DFT results

Q: What does r²SCAN+rVV10 give for Rh(100) + 7.0 S/nm² (adsorbed on the bare surface) (1.15 nm² cell) (remark: its electronic state is in doubt; r2SCAN+rVV10's magnetism here may be an artefact)?
A: The number of back bonds broken in the simulation cell is 0.